First-principles data

| Crystal | Symmetry | Case | Method | Remark | Work function φ [eV] |
|---|---|---|---|---|---|
| Cu4Zn3Al2 | P-3m1 | (10-10) facet, 14.3 Å thick layer | DFT (PBEsol) | doubtful: the cells may differ in a second way, such as a distortion that only some of them made, so their differences needn't come from the stated change | 4.39 |
| AgAl | Fd-3m | (001) facet, 4.0 Å thick layer | DFT-LDA | doubtful: the k-mesh, or the interpolation on it, may be too coarse | 4.46 |
| Fe4Al3Si | P4/mmm | (110) facet, 6.0 Å thick layer | DFT (PBEsol) | - | 4.83 |
| Ca5Pt2 | C2/c | (001) surface, 3.7 Å film | hybrid DFT (HSE06) | - | 2.76 |
| RhPdZnGa | - | (110)-oriented slab, t ≈ 8 Å, outermost Ga atoms replaced with Al | DFT (PBEsol) | - | 4.95 |
| Mn2ZnO6 | P-31m | (10-10) facet, 12.4 Å thick layer | vdW-DF-cx | - | 6.87 |
| Sr6Sb3O2 | - | (101) film, about 15 Å thick (on the ordered crystal's own axes), with C for the outermost O | hybrid DFT (HSE06) | - | 3.52 |
| Zr2Sn | P63/mmc | (10-10) facet, 8.7 Å thick layer | DFT-LDA | - | 4.27 |
| MgAl2GeN4 | I-42m | (100) surface, 4.5 Å film | DFT (r2SCAN) | - | 5.92 |
| Zr2AlSi2 | Immm | (100) facet, 5.8 Å thick layer | DFT (PBEsol) | - | 4.26 |
| Ag8Ge | I4/mmm | (100) surface, 8.6 Å film | r²SCAN+SOC | - | 4.23 |
| Rh3PtAl4 | P4/mmm | (110) facet, 4.1 Å thick layer | DFT (PBEsol) | - | 4.87 |
| Hf3Ti3Ge2Si | P-62m | (10-10) facet, 6.0 Å thick layer | optB88-vdW | - | 4.00 |
| LaIr2In2 | I4/mmm | (100) facet, 8.6 Å thick layer | DFT (r2SCAN) | - | 3.99 |
| SrPdSb | - | (11-20)-oriented slab, approximately 9 Å thick, indexed in the unit cell of the ordered structure | DFT-LDA | - | 4.11 |
| Ni8SnAs2 | P-1 | (001) surface, 6.0 Å film | hybrid DFT (HSE06) | - | 4.89 |
| Fe6Co | - | (11-20)-oriented slab, t_film ≈ 10 Å, surface ∥ parent {321}_cubic, outermost Fe → Al | hybrid DFT (HSE06) | - | 4.40 |
| β-diniobium carbide | - | (10-10) facet, 15.6 Å thick layer | hybrid DFT (HSE06) | - | 3.47 |
| Mg5Y | - | (101)-oriented slab, thickness ≈ 13 Å, indexed as {301} in the underlying tetragonal cell, Cd substituted for the outermost Mg | DFT (PBEsol) | - | 3.82 |
| MgVN2 | R-3m | (11-20) surface, 5.8 Å film | r²SCAN+SOC | - | 3.26 |
| Hf2PdCu2 | P4/mbm | (100) facet, 13.6 Å thick layer | vdW-DF3-opt2 | - | 4.04 |
| FePbO3 | R-3 | two-dimensional structure, 1-layer | TASK | - | 3.98 |
| ZrNiSi | Imm2 | (100) facet, 9.8 Å thick layer | DFT (r2SCAN) | - | 4.27 |
| YHf2Zr3N6 | C2/m | (100) facet, 20.6 Å thick layer | DFT (PBEsol) | - | 2.43 |
| Ca5Au4Ge | P4/mmm | (110) facet, 10.0 Å thick layer | hybrid DFT (HSE06) | - | 2.93 |
| ScPtSn | - | (110)-oriented slab, approximately 9 Å thick | DFT (r2SCAN) | - | 3.86 |
| HfZrMoZn | F-43m | (110) facet, 9.3 Å thick layer | DFT (r2SCAN) | - | 4.19 |
| BaAuO2 | R-3m | (11-20) facet, 8.4 Å thick layer | DFT (r2SCAN) | - | 4.55 |
| SnZn2Sb2 | I4cm | (100) facet, 16.6 Å thick layer | DFT (PBEsol) | - | 4.83 |
| FeCoPt4Ni4 | P4mm | (110) surface, 3.8 Å film | DFT (PBEsol) | - | 5.31 |
| V3CoNi2Si3 | P3m1 | (11-20) surface, 3.7 Å film | DFT (r2SCAN) | doubtful | 4.38 |
| BaFeN3 | C2/m | (010) surface, 8.9 Å film | hybrid DFT (HSE06) | doubtful | 2.38 |